DFT results

Crystal  Space group  System  Functional  Remark  Result
RuAl (ruthenium aluminide)  Pm3̄m, #221  self-supporting film (orientation (100), thickness 3.13 nm), 21 atomic layers, both faces Al-terminated, 300 K, current along [010]  r²SCAN  not checked against measurements  width-normalized ballistic conductance 44.0 G₀/nm; area-normalized ballistic conductance 1.09 ×10¹⁵ S/m²; ballistic conductance per unit area normalised by its bulk value 0.860; bulk-normalized conductivity (CRTA, same τ as bulk) 0.827
Rh (rhodium)  Fm3̄m, #225  self-supporting film (orientation (100), thickness 3.04 nm), 16 atomic layers, 300 K, current along [011]  RPBE on rescaled r2SCAN geometries  not checked against measurements  ballistic conductance per unit width for a Fermi level shift of -0.2 eV 67.8 G₀/nm; ballistic conductance per unit width for a Fermi level shift of -0.1 eV 68.6 G₀/nm; ballistic conductance per unit width for a Fermi level shift of +0.1 eV 70.4 G₀/nm; ballistic conductance per unit width for a Fermi level shift of +0.2 eV 70.8 G₀/nm
CuAl₂ (copper dialuminide)  I4/mcm, #140  self-supporting film (orientation (110), thickness 1.98 nm), 19 atomic layers, both faces Al-terminated and cut 0.77 Å above the next Cu layer, 300 K, current along [1-1-1]  PBEsol on rescaled r2SCAN geometries  not checked against measurements  width-normalized ballistic conductance 23.5 G₀/nm; area-normalized ballistic conductance 0.918 ×10¹⁵ S/m²; ballistic conductance per unit area normalised by its bulk value 0.934; bulk-normalized conductivity (CRTA, same τ as bulk) 0.786
Mo  Im-3m  free-standing 2.28 nm thick (111) film, 25 atomic layers, 300 K, current along [1-21]  r²SCAN  not checked against measurements  width-normalized ballistic conductance 13.9 G₀/nm; area-normalized ballistic conductance 0.475 ×10¹⁵ S/m²; ballistic conductance per unit area normalised by its bulk value 0.398; bulk-normalized conductivity (CRTA, same τ as bulk) 0.162
RhAl  Pm-3m  free-standing 1.89 nm thick (110) film, 9 atomic layers, 300 K, current along [1-10]  PBEsol + non-self-consistent spin-orbit coupling on rescaled r2SCAN geometries  not checked against measurements  ballistic conductance per unit width for a Fermi level shift of -0.2 eV 8.47 G₀/nm; ballistic conductance per unit width for a Fermi level shift of -0.1 eV 7.74 G₀/nm; ballistic conductance per unit width for a Fermi level shift of +0.1 eV 8.79 G₀/nm; ballistic conductance per unit width for a Fermi level shift of +0.2 eV 10.4 G₀/nm
MoP (molybdenum phosphide)  P6̄m2, #187  self-supporting film (orientation (101̄0), thickness 0.84 nm), 6 atomic layers, unlike faces with the top one P-terminated, with 9.7 F atoms/nm² adsorbed in an ordered layer on the top face, 300 K, current along [0001]  RPBE on rescaled r2SCAN geometries  not checked against measurements  ballistic conductance per unit width for a Fermi level shift of -0.2 eV 7.31 G₀/nm; ballistic conductance per unit width for a Fermi level shift of -0.1 eV 8.02 G₀/nm; ballistic conductance per unit width for a Fermi level shift of +0.1 eV 7.31 G₀/nm; ballistic conductance per unit width for a Fermi level shift of +0.2 eV 5.82 G₀/nm
Ir  Fm-3m  free-standing 1.09 nm thick (110) film, 8 atomic layers, with 9.5 F atoms/nm² adsorbed in an ordered layer on the top face, 300 K, current along [001]  PBEsol + non-self-consistent spin-orbit coupling on rescaled r2SCAN geometries  not checked against measurements; functionals differ widely on its moments  ballistic conductance per unit width for a Fermi level shift of -0.2 eV 10.5 G₀/nm; ballistic conductance per unit width for a Fermi level shift of -0.1 eV 10.5 G₀/nm; ballistic conductance per unit width for a Fermi level shift of +0.1 eV 10.8 G₀/nm; ballistic conductance per unit width for a Fermi level shift of +0.2 eV 10.8 G₀/nm
CoSi2  Fm-3m  free-standing 1.23 nm thick (111) film, 12 atomic layers, both faces Si-terminated and cut 0.77 Å above the next Co layer, with 8.2 H atoms/nm² adsorbed in an ordered layer on the top face, 300 K, current along [1-21]  RPBE on rescaled r2SCAN geometries  not checked against measurements  width-normalized ballistic conductance 11.2 G₀/nm; area-normalized ballistic conductance 0.699 ×10¹⁵ S/m²; ballistic conductance per unit area normalised by its bulk value 0.876; bulk-normalized conductivity (CRTA, same τ as bulk) 0.673; fraction of the adsorbate-free film's ballistic conductance along the same lattice direction 0.841
NiAl  Pm-3m  free-standing 0.74 nm thick (111) film, 9 atomic layers, both faces Al-terminated, with 7.1 N atoms/nm² adsorbed in an ordered layer on the top face, 300 K, current along [10-1]  r²SCAN  not checked against measurements  width-normalized ballistic conductance 5.49 G₀/nm; area-normalized ballistic conductance 0.572 ×10¹⁵ S/m²; ballistic conductance per unit area normalised by its bulk value 0.556; bulk-normalized conductivity (CRTA, same τ as bulk) 0.311; fraction of the adsorbate-free film's ballistic conductance along the same lattice direction 0.595
MoSi₂ (molybdenum disilicide)  I4/mmm, #139  self-supporting film (orientation (110), thickness 0.45 nm), 2 atomic layers, 300 K, current along [1-10]  RPBE on rescaled r2SCAN geometries  not checked against measurements  width-normalized ballistic conductance 4.49 G₀/nm; area-normalized ballistic conductance 0.762 ×10¹⁵ S/m²; ballistic conductance per unit area normalised by its bulk value 6.58; bulk-normalized conductivity (CRTA, same τ as bulk) 5.25
Ru (ruthenium)  P6₃/mmc, #194  self-supporting film (orientation (112̄0), thickness 0.68 nm), 5 atomic layers, 300 K, current along [1-100]  r²SCAN  not checked against measurements; magnetic here, unlike the bulk, perhaps spuriously; functionals differ widely on its moments  width-normalized ballistic conductance 6.07 G₀/nm; area-normalized ballistic conductance 0.694 ×10¹⁵ S/m²; ballistic conductance per unit area normalised by its bulk value 0.494; bulk-normalized conductivity (CRTA, same τ as bulk) 0.184; ratio of majority-spin to total ballistic conductance 58 %
TaN (tantalum nitride)  P6̄m2, #187  self-supporting film (orientation (0001), thickness 0.43 nm), 3 atomic layers, both faces Ta-terminated, 300 K, current along [1-100]  r²SCAN  not checked against measurements; magnetic here, unlike the bulk, perhaps spuriously; functionals differ widely on its moments  ballistic conductance per unit width for a Fermi level shift of -0.2 eV 8.56 G₀/nm; ballistic conductance per unit width for a Fermi level shift of -0.1 eV 7.37 G₀/nm; ballistic conductance per unit width for a Fermi level shift of +0.1 eV 5.98 G₀/nm; ballistic conductance per unit width for a Fermi level shift of +0.2 eV 5.00 G₀/nm
Co  Fm-3m  free-standing 0.4 nm thick (111) film, 2 atomic layers, 300 K, current along [1-21]  RPBE on rescaled PBEsol geometries  not checked against measurements  width-normalized ballistic conductance 6.25 G₀/nm; area-normalized ballistic conductance 1.18 ×10¹⁵ S/m²; ballistic conductance per unit area normalised by its bulk value 0.740; bulk-normalized conductivity (CRTA, same τ as bulk) 0.850; ratio of majority-spin to total ballistic conductance 45 %
Al (aluminum)  Fm3̄m, #225  self-supporting film (orientation (111), thickness 1.15 nm), 5 atomic layers, with 7.3 F atoms/nm² adsorbed in an ordered layer on the top face, 300 K, current along [10-1]  r²SCAN  not checked against measurements  width-normalized ballistic conductance 15.4 G₀/nm; area-normalized ballistic conductance 1.04 ×10¹⁵ S/m²; ballistic conductance per unit area normalised by its bulk value 0.757; bulk-normalized conductivity (CRTA, same τ as bulk) 0.500; fraction of the adsorbate-free film's ballistic conductance along the same lattice direction 0.752
WSi₂ (tungsten disilicide)  I4/mmm, #139  self-supporting film (orientation (001), thickness 0.39 nm), 3 atomic layers, both faces Si-terminated and cut 1.29 Å above the next W layer, 300 K, current along [110]  PBEsol + non-self-consistent spin-orbit coupling on rescaled r2SCAN geometries  not checked against measurements; a lower magnetic state may have been missed  width-normalized ballistic conductance 5.79 G₀/nm; area-normalized ballistic conductance 1.15 ×10¹⁵ S/m²; ballistic conductance per unit area normalised by its bulk value 8.72; bulk-normalized conductivity (CRTA, same τ as bulk) 6.29
NiSi₂ (nickel disilicide)  Fm3̄m, #225  self-supporting film (orientation (111), thickness 0.62 nm), 6 atomic layers, both faces Si-terminated and cut 0.78 Å above the next Ni layer, with 8 O atoms/nm² adsorbed in an ordered layer on the top face, 300 K, current along [1-21]  PBEsol on rescaled r2SCAN geometries  not checked against measurements  width-normalized ballistic conductance 3.25 G₀/nm; area-normalized ballistic conductance 0.404 ×10¹⁵ S/m²; ballistic conductance per unit area normalised by its bulk value 0.664; bulk-normalized conductivity (CRTA, same τ as bulk) 0.480
Cu (copper)  Fm3̄m, #225  self-supporting film (orientation (111), thickness 2.27 nm), 11 atomic layers, 300 K, current along [10-1]  RPBE on rescaled r2SCAN geometries  not checked against measurements  width-normalized ballistic conductance 33.7 G₀/nm; area-normalized ballistic conductance 1.12 ×10¹⁵ S/m²; ballistic conductance per unit area normalised by its bulk value 1.00; bulk-normalized conductivity (CRTA, same τ as bulk) 0.947
W (tungsten)  Im3̄m, #229  self-supporting film (orientation (110), thickness 1.35 nm), 6 atomic layers, 300 K, current along [001]  RPBE on rescaled r2SCAN geometries  not checked against measurements  ballistic conductance per unit width for a Fermi level shift of -0.2 eV 20.1 G₀/nm; ballistic conductance per unit width for a Fermi level shift of -0.1 eV 19.9 G₀/nm; ballistic conductance per unit width for a Fermi level shift of +0.1 eV 20.6 G₀/nm; ballistic conductance per unit width for a Fermi level shift of +0.2 eV 22.5 G₀/nm
Ru₂Si  Pnma, #62  self-supporting film (orientation (010), thickness 0.4 nm), 2 atomic layers, 300 K, current along [100]  RPBE on rescaled r2SCAN geometries  not checked against measurements; very sensitive to the Fermi level  width-normalized ballistic conductance 2.75 G₀/nm; area-normalized ballistic conductance 0.526 ×10¹⁵ S/m²; ballistic conductance per unit area normalised by its bulk value 1.05; bulk-normalized conductivity (CRTA, same τ as bulk) 1.14
TaAs  I41md  free-standing 0.52 nm thick (100) film, 3 atomic layers, 300 K, current along [010]  RPBE on rescaled r2SCAN geometries  not checked against measurements  width-normalized ballistic conductance 2.96 G₀/nm; area-normalized ballistic conductance 0.440 ×10¹⁵ S/m²; ballistic conductance per unit area normalised by its bulk value 10.9; bulk-normalized conductivity (CRTA, same τ as bulk) 5.43
Au (gold)  Fm3̄m, #225  self-supporting film (orientation (111), thickness 1.91 nm), 8 atomic layers, 300 K, current along [1-21]  PBEsol on rescaled r2SCAN geometries  not checked against measurements  ballistic conductance per unit width for a Fermi level shift of -0.2 eV 20.3 G₀/nm; ballistic conductance per unit width for a Fermi level shift of -0.1 eV 20.7 G₀/nm; ballistic conductance per unit width for a Fermi level shift of +0.1 eV 21.3 G₀/nm; ballistic conductance per unit width for a Fermi level shift of +0.2 eV 21.5 G₀/nm
Ta (tantalum)  Im3̄m, #229  self-supporting film (orientation (110), thickness 0.7 nm), 3 atomic layers, with 6.5 Cl atoms/nm² adsorbed in an ordered layer on the top face, 300 K, current along [1-1-1]  r²SCAN  not checked against measurements  width-normalized ballistic conductance 9.38 G₀/nm; area-normalized ballistic conductance 1.04 ×10¹⁵ S/m²; ballistic conductance per unit area normalised by its bulk value 0.607; bulk-normalized conductivity (CRTA, same τ as bulk) 0.424; fraction of the adsorbate-free film's ballistic conductance along the same lattice direction 0.724
TiN (titanium nitride)  Fm3̄m, #225  self-supporting film (orientation (111), thickness 1.1 nm), 9 atomic layers, both faces Ti-terminated, 300 K, current along [10-1]  r²SCAN  not checked against measurements; magnetic here, unlike the bulk, perhaps spuriously  width-normalized ballistic conductance 8.40 G₀/nm; area-normalized ballistic conductance 0.591 ×10¹⁵ S/m²; ballistic conductance per unit area normalised by its bulk value 0.471; bulk-normalized conductivity (CRTA, same τ as bulk) 0.204; ratio of majority-spin to total ballistic conductance 44 %
PtSi (platinum silicide)  Pnma, #62  self-supporting film (orientation (010), thickness 0.72 nm), 4 atomic layers, 300 K, current along [001]  r²SCAN  not checked against measurements  ballistic conductance per unit width for a Fermi level shift of -0.2 eV 3.31 G₀/nm; ballistic conductance per unit width for a Fermi level shift of -0.1 eV 3.51 G₀/nm; ballistic conductance per unit width for a Fermi level shift of +0.1 eV 3.43 G₀/nm; ballistic conductance per unit width for a Fermi level shift of +0.2 eV 3.18 G₀/nm
CoSi (cobalt monosilicide)  P2₁3, #198  self-supporting film (orientation (100), thickness 2.41 nm), 44 atomic layers, both faces Co/Si-terminated and cut 0.87 Å above the next Co/Si layer, 300 K, current along the less conductive in-plane <100> axis  PBEsol + non-self-consistent spin-orbit coupling on rescaled r2SCAN geometries  not checked against measurements; functionals differ widely on its moments  ballistic conductance per unit width for a Fermi level shift of -0.2 eV 7.64 G₀/nm; ballistic conductance per unit width for a Fermi level shift of -0.1 eV 5.26 G₀/nm; ballistic conductance per unit width for a Fermi level shift of +0.1 eV 5.84 G₀/nm; ballistic conductance per unit width for a Fermi level shift of +0.2 eV 5.16 G₀/nm
Al₃Ti (titanium trialuminide)  I4/mmm, #139  self-supporting film (orientation (112), thickness 0.46 nm), D022 structure, 2 atomic layers, 300 K, current along [11-1]  PBEsol on rescaled r2SCAN geometries  not checked against measurements; functionals differ widely on its moments  width-normalized ballistic conductance 2.43 G₀/nm; area-normalized ballistic conductance 0.412 ×10¹⁵ S/m²; ballistic conductance per unit area normalised by its bulk value 0.801; bulk-normalized conductivity (CRTA, same τ as bulk) 0.714
NiSi (nickel monosilicide)  Pnma, #62  self-supporting film (orientation (001), thickness 0.84 nm), 12 atomic layers, both faces Si-terminated and cut 0.59 Å above the next Ni layer, with 5.9 Cl atoms/nm² adsorbed in an ordered layer on the top face, 300 K, current along [100]  r²SCAN  not checked against measurements  width-normalized ballistic conductance 4.40 G₀/nm; area-normalized ballistic conductance 0.408 ×10¹⁵ S/m²; ballistic conductance per unit area normalised by its bulk value 0.630; bulk-normalized conductivity (CRTA, same τ as bulk) 0.323
Ag  Fm-3m  free-standing 3.05 nm thick (110) film, 21 atomic layers, 300 K, current along [001]  PBEsol + non-self-consistent spin-orbit coupling on rescaled r2SCAN geometries  not checked against measurements  ballistic conductance per unit width for a Fermi level shift of -0.2 eV 28.9 G₀/nm; ballistic conductance per unit width for a Fermi level shift of -0.1 eV 29.3 G₀/nm; ballistic conductance per unit width for a Fermi level shift of +0.1 eV 30.2 G₀/nm; ballistic conductance per unit width for a Fermi level shift of +0.2 eV 30.3 G₀/nm
IrAl  Pm3̄m, #221  self-supporting film (orientation (110), thickness 1.06 nm), 5 atomic layers, with 7.9 Cl atoms/nm² adsorbed in an ordered layer on the top face, 300 K, current along [1-10]  RPBE on rescaled r2SCAN geometries  not checked against measurements; the adsorbed atoms are so close that they probably repel and overlap  ballistic conductance per unit width for a Fermi level shift of -0.2 eV 5.31 G₀/nm; ballistic conductance per unit width for a Fermi level shift of -0.1 eV 5.05 G₀/nm; ballistic conductance per unit width for a Fermi level shift of +0.1 eV 4.32 G₀/nm; ballistic conductance per unit width for a Fermi level shift of +0.2 eV 3.79 G₀/nm
Nb  Im-3m  free-standing 0.7 nm thick (110) film, 3 atomic layers, 300 K, current along [1-1-1]  r²SCAN  not checked against measurements  width-normalized ballistic conductance 12.6 G₀/nm; area-normalized ballistic conductance 1.39 ×10¹⁵ S/m²; ballistic conductance per unit area normalised by its bulk value 0.752; bulk-normalized conductivity (CRTA, same τ as bulk) 0.726
Al₃Sc (scandium trialuminide)  Pm3̄m, #221  self-supporting film (orientation (100), thickness 0.61 nm), 3 atomic layers, both faces Al-terminated, with 6 O atoms/nm² adsorbed in an ordered layer on the top face, 300 K, current along [011]  RPBE on rescaled r2SCAN geometries  not checked against measurements  ballistic conductance per unit width for a Fermi level shift of -0.2 eV 4.28 G₀/nm; ballistic conductance per unit width for a Fermi level shift of -0.1 eV 4.22 G₀/nm; ballistic conductance per unit width for a Fermi level shift of +0.1 eV 3.35 G₀/nm; ballistic conductance per unit width for a Fermi level shift of +0.2 eV 3.81 G₀/nm
VSi₂ (vanadium disilicide)  P6₂22, #180  self-supporting film (orientation (0001), thickness 0.84 nm), 4 atomic layers, 300 K, current along [10-10]  r²SCAN  not checked against measurements; magnetic here, unlike the bulk, perhaps spuriously  ballistic conductance per unit width for a Fermi level shift of -0.2 eV 2.98 G₀/nm; ballistic conductance per unit width for a Fermi level shift of -0.1 eV 2.64 G₀/nm; ballistic conductance per unit width for a Fermi level shift of +0.1 eV 3.60 G₀/nm; ballistic conductance per unit width for a Fermi level shift of +0.2 eV 4.87 G₀/nm